Q: What does r2SCAN meta-GGA give for a Ga atom (bonded to 5 O at 1.90 to 2.03 Å) in amorphous oxide of Ga and Zn in the atomic ratio 1:1 (defect-free quenched configuration #1) (remark: such values missed their lab check; a learned potential made the glass)?
A: The ⁷¹Ga quadrupolar coupling constant C_Q is 7.0 MHz and the EFG asymmetry parameter η is 0.46.

Task: estimate the r2SCAN meta-GGA result for β-Ga2O3 (space group C2/m) doped with 6.3×10²⁰ cm⁻³ F substituting for 1.11% of the O (neutral impurity under periodic boundary conditions, site surrounded by 3 Ga (1 being tetrahedral), site-symmetry group m (C_s), cell held at the undoped r2SCAN lattice, without spin-orbit coupling) (remark: not checked against measurements; another form is close in energy, and other methods may prefer it).
Answer: ratio of free-electron concentration to dopant concentration 1

Task: estimate the HSE06 on r2SCAN geometries result for a Ga atom (bonded to 4 O at 1.81 to 1.87 Å) in amorphous InGaZnO_x (In/Ga/Zn molar ratio 1/3/6) (defect-free quenched configuration #4) (remark: such values missed their lab check; a learned potential made the glass).
Answer: ⁷¹Ga quadrupolar coupling constant C_Q 6.8 MHz

Task: estimate the LDA on r2SCAN+rVV10 geometries result for a freestanding (101)-oriented rutile TiO2 (P42/mnm) film 6 cation layers thick (2×1 cell, with 1 × (O replaced by 2 F) on each face per 50 Å² cell) (remark: not checked against measurements).
Answer: surface formation energy (mean of both faces, relative to the crystal and free HF and H2O at 0 K) 0.7 J/m^2, substitution energy per O replaced with 2 F, relative to the clean slab, with HF as reactant and H2O as by-product (negative if exothermic) -2.140 eV and size of the vacuum-level shift from one face to the other 0.01 eV

Task: estimate the PBE0-D3(BJ)//ωB97X-D3(BJ) result for the gas-phase dissociative electron attachment e⁻ + GeMe2Cl → GeMeCl + CH3⁻ (remark: not checked against measurements).
Answer: thermochemical onset at 0 K 1.84 eV

Q: What does DFT-LDA give for SrTiO3 perovskite ((110) film clamped to the lattice of SrRuO3, space group Cc, pseudocubic axes a ≤ b, single domain at 0 K and fixed strain) (remark: the same calculation in r2SCAN+rVV10 missed its lab check; functionals disagree on how polar it is; seems to include a switch that may be irreversible; the cell is polar, so this may be a frozen ferroelectric's response; r2SCAN+rVV10 missed a lab check of how strain shifts anatase's soft mode; omits the quantum motion that keeps real SrTiO3 non-polar)?
A: The electric-field-induced polarisation at 1 MV/cm along the softer of the two film-normal directions is 25.86 μC cm⁻² and the out-of-plane W_st at 1 MV/cm (softer field polarity) is 6.09 J/cm³.

Q: What does optB88-vdW//rev-vdW-DF2 give for Co(CH2CCH2) adsorbed on Co(0001) (remark: the same calculation in rev-vdW-DF2 missed its lab check)?
A: The reaction energy of formation from solid cobalt, gaseous CH4 and gaseous H2 is 3.78 eV.

Q: What does r2SCAN with half a core hole give for an O atom (neighbours Ga at 1.84 Å (which has 4 O), Zn at 1.99 Å (4 O), Zn at 2.05 Å (4 O), Zn at 2.10 Å (4 O)) in amorphous phase of InGaZnO4 (3 K/ps quench) (undefected host, quenched structure no. 3, broadening width 1 eV, energies corrected to reproduce the experimental peak in ZnO) (remark: such values missed their lab check; a learned potential made the glass)?
A: The O K-edge onset energy (σ = 0.25 Mb) is 532.81 eV, the normalized first moment of the O K-edge XAS spectrum over 528–548 eV is 538.95 eV, the O K-edge NEXAFS peak position (1st of 3) is 535.2 eV, the energy of the 2nd of 3 maxima in the oxygen K-edge X-ray absorption spectrum is 537.2 eV and the energy of the 3rd of 3 absorption maxima at the oxygen K edge is 542.3 eV.

Task: estimate the rev-vdW-DF2 result for an ordered monolayer of the thiol C12H26S (R-SH → RS* + ½ H2, R = dodecyl) on clean Rh(111) (grafting density 5.36 molecules/nm², 1 per simulation cell) (remark: not checked against measurements).
Answer: ΔE_rxn per molecule (vs uncoated surface + gas, negative if favourable) -2.75 eV, monolayer formation energy per unit area from the uncoated surface and the gas (negative if favourable) -14.8 eV/nm² and work function of the surface without the monolayer 5.46 eV

Task: estimate the rev-vdW-DF2 result for MoO(C6H6)(ads) → Mo(C6H6)(ads) + O(ads) on the Mo(111) surface (remark: this method missed its lab check).
Answer: energy barrier for the surface reaction from the adsorbed initial state 0.75 eV

Task: estimate the harmonic transition-state theory on RPBE//rev-vdW-DF2 result for B2(a) → 2 B(a) on MoSi2(112) (tetragonal, Si termination) (remark: the surface itself rearranges; the barrier may be far too high, as the path may not begin at the reactant's lowest pose; only an estimate, as no saddle converged).
Answer: log₁₀ of the forward rate constant k_f (s⁻¹) at 200 °C 3.1, log₁₀ of the forward rate constant k_f (s⁻¹) at 300 °C 4.9 and log₁₀ of the forward rate constant k_f (s⁻¹) at 400 °C 6.1

Task: estimate the LAK result for theta-Ni2Si in P63/mmc (crystal structure from r2SCAN) (remark: the lattice has imaginary phonons at 295 K in one or more functionals).
Answer: ρ₀λ product along a (constant mean free path approximation) 7.77 ×10⁻¹⁶ Ω m², ρ₀λ product along c (constant mean free path approximation) 9.32 ×10⁻¹⁶ Ω m² and ρλ product (constant mean free path, from the direction-averaged conductivity) 8.22 ×10⁻¹⁶ Ω m²

Task: estimate the rev-vdW-DF2 result for adsorbed CH2C(O)CHC(C)O on Ru(0001) (remark: this method missed its lab check).
Answer: ΔE_f (vs. CH4(g), H2O(g), H2(g)) 5.11 eV

Task: estimate the r2SCAN ΔSCF result for a complex of a substitutional Ga impurity at the Si site and a substitutional S impurity at the O site in alpha-quartz SiO2 (charge -1, atom: O with 1 Si at 1.58 Å and 1 Ga at 1.82 Å, 1.8 Å from the defect) (remark: such values missed their lab check).
Answer: change in oxygen 1s binding energy from its perfect-crystal value -2.45 eV, initial-state term of ΔE_B(O 1s) (defective minus perfect crystal) -1.95 eV and core-hole screening component of the oxygen 1s XPS chemical shift vs. the defect-free crystal -0.50 eV

Q: What does RPBE + defect scattering theory give for Al on Si's site in TiSi2 in Cmcm (the 4c Si site whose nearest neighbor is Si at 2.38 Å) (remark: not checked against measurements)?
A: The orientationally averaged specific residual resistivity (dilute limit) is 5.30 μΩ cm per at.%.

Q: What does rev-vdW-DF2 give for the decomposition of surface-bound W(CO)5 to surface-bound W(CO)4 and CO on silicon-terminated tetragonal WSi2(112)?
A: The stretched W-C bond length in the TS geometry (bond breaking) is 2.99 Å, the abs(ν_imag) at the TS, rigid slab is 71 cm⁻¹, the net QTAIM charge on the adsorbate in the transition state is -0.78 e and the ZPE(TS) − ZPE(reactant state) is -0.01 eV.

Q: What does r2SCAN + transition-state theory give for H interstitial in 1:3:2 (In:Ga:Zn) amorphous In-Ga-Zn oxide (168-atom cell, configuration 2) (remark: a learned potential made the glass; the activation energy is too high, to judge by measurements)?
A: The common logarithm of the defect's diffusion coefficient in cm² s⁻¹, charge state +1, 100 °C is -18.5, the common logarithm of the defect's diffusion coefficient in cm² s⁻¹, charge state +1, 200 °C is -14.8, the common logarithm of the defect's diffusion coefficient in cm² s⁻¹, charge state +1, 300 °C is -12.4 and the common logarithm of the defect's diffusion coefficient in cm² s⁻¹, charge state +1, 400 °C is -10.7.

Task: estimate the RPBE//r2SCAN+rVV10 result for the reaction O-H* + InMe3 → O-InMe2* + CH4 (first ligand exchange) on hydroxylated monoclinic ZrO2(-111), with 4.5 bridging OH per nm² (simulation cell of area 1.33 nm²) (remark: not checked against measurements; includes a rearrangement of the surface).
Answer: energy change on reactant adsorption (adsorbed minus separated) 0.10 eV

Q: What does PBE0-D3(BJ)//ωB97X-D3(BJ) give for the gas-phase ion-pair formation e⁻ + HfH(iPr)3 → Hf(iPr)3⁺ (rearranged) + H⁻ + e⁻ (remark: not checked against measurements)?
A: The thermochemical onset at 0 K is 7.76 eV.

Q: What does ωB97X-D3(BJ) give for gaseous RuI3⁻ (quintet, anion of: ruthenium triiodide)?
A: The distance from central Ru to ligand I is 2.617 Å and the angle between two Ru–I bonds is 120 °.

Q: What does HSE06 on r2SCAN geometries give for an In atom (bonded to 6 O at 2.09 to 2.36 Å) in amorphous In2O3 (defect-free quenched configuration #1) (remark: such values missed their lab check, which had only other elements; a learned potential made the glass; the sign means little, as η is near 1)?
A: The ¹¹⁵In NMR quadrupolar coupling parameter C_Q is -166 MHz.

Task: estimate the PBE0-D3(BJ) on r2SCAN+rVV10 geometries result for one CH4 molecule in amorphous hydrogenated silicon carbonitride (a-SiCN:H) containing 39 at.% hydrogen (Si36N22C28H54 model) (energetically preferred site in one glass model, centered 2.33 Å from the nearest atom of the unperturbed network, closest approach H–H at 2.15 Å) (remark: not checked against measurements; the glass is a bond-switching model).
Answer: energy of solution from the gas phase (negative if energetically favourable) -0.24 eV

Task: estimate the RPBE//rev-vdW-DF2 result for Al(CH3)3* + WCl5* → Al(CH3)3Cl* + WCl4* on W(110) (remark: only an estimate, as no saddle converged).
Answer: energy barrier measured from the isolated adsorbed reactants 0.28 eV

Task: estimate the r2SCAN-D4//ωB97X-D3(BJ) result for the dissociation of FeCl(CO)4 into Fe(CO)4 and Cl in the gas phase (remark: not checked against measurements; a ground state's spin is unsure).
Answer: D_0 3.07 eV

Task: estimate the ωB97M-V//ωB97X-D3(BJ) result for the gas-phase dissociative ionization e⁻ + SiF(OMe) → Si(OMe) + F⁺ + 2 e⁻ (remark: not checked against measurements).
Answer: thermochemical onset at 0 K 24.02 eV

Q: What does r2SCAN+rVV10 on r2SCAN geometries give for an extra Cd atom in organosilicate glass (SiCOH) with CH2 as a quarter of its bridges (charge 0, mean over cells) (remark: not checked against measurements; the glass is a bond-switching model; a saddle is unconfirmed)?
A: The energy barrier to migrate 10 Å from the most stable site is 0.98 eV.

Q: What does HISS give for molecular N2 at an interstitial site in a-In-Zn-O (In:Zn atomic ratio 5:1) (n-type limit with E_F at the CBM, vs. N2 gas) (remark: a learned potential made the glass; not checked against measurements; without dispersion)?
A: The standard deviation among sites neighboring voids of the formation energy of the defect with charge 0 is 0.37 eV.

Q: What does GGA-PBEsol give for interstitial H in a stack of amorphous HfO2 between Ti3AlC(001) electrodes (4.0 Å inside the electrode from interface 1, 7.2×10¹³ per cm²) (remark: one site in one model; the oxide holds a little charge at the Fermi level; only its sign was checked against measurements)?
A: The ΔΦ_e, positive for increasing effective work function is 0.02 eV.

Task: estimate the r2SCAN+rVV10 result for the reaction B-O + H2O → B-OH + H-O of one molecule with one B-O bond in borophosphosilicate glass with three B and two P to 14 Si (modelled as Si28B6P4O75) (at the bond with the lowest transition state found) (remark: barely checked against measurements; the glass is a bond-switching model; probably about 0.2 eV too low, to judge by coupled cluster on molecules).
Answer: reaction barrier measured from the molecule's most stable state beside the bond 0.82 eV

Task: estimate the transition-state theory on RPBE with r2SCAN+rVV10's prefactor result for a single gold adatom at an A-type step, with its square microfacet, on Cu(111) (remark: the same calculation in r2SCAN+rVV10 missed its lab check on barriers; only a scale, as the barrier is under 3 kT).
Answer: adatom jump rate per path on the terrace at 25 °C 9.4e+10 s⁻¹, adatom jump rate per path on the terrace at 100 °C 1.6e+11 s⁻¹, adatom jump rate per path on the terrace at 250 °C 2.8e+11 s⁻¹ and adatom jump rate per path on the terrace at 400 °C 3.8e+11 s⁻¹

Task: estimate the HSE06-D3(BJ)//r2SCAN+rVV10 result for the reaction O-H* + Ru(EtCp)2 → O-Ru(EtCp)* + EtCpH (Ru(EtCp)2 = bis(ethylcyclopentadienyl)ruthenium) at a full inhibitor layer of 3-hexyne (bound by hexyne + H* → C6H11*; 2.5 per nm²) on a-HfO2 (6.7 OH/nm²) (supercell area of 1.19 nm²) (remark: not checked against measurements; from a constrained structure, not a true saddle; one patch of a glass that a learned potential made).
Answer: E_TS − E(separated reactants) 2.20 eV, activation barrier from the adsorbed state 2.95 eV and E_TS(inhibited) − E_TS(uninhibited), each at its best site 1.47 eV

Q: What does GGA-PBEsol give for the band of the symmetric B-H stretch of BH3 bonded to Si (one mode per cell) at the reacting site after the step B2H6(g) → BH3* + BH3(g) (at an adatom and the nearest rest atom (bare Si and bare Si)) on clean Si(111)-2×2 with adatoms (simulation cell of 1.5 nm²) (remark: not checked against measurements; the product may have lower forms; rough, from few k-points)?
A: The IR band intensity per simulation cell (sum over both field directions parallel to the surface) is 0.8 km/mol.